Calculated properties

Within r²SCAN+rVV10, the reaction Zr* + 4 F* + 4 Hacac(g) → Zr vacancy + Zr(acac)4(g) + 4 HF(g) at a top Zr atom (originally bonded to 6 F) on β-ZrF4(-111) (1.80 nm² cell) (remark: this method missed its lab check on which materials etch) is found to have an overall reaction energy per atom removed of 2.81 eV.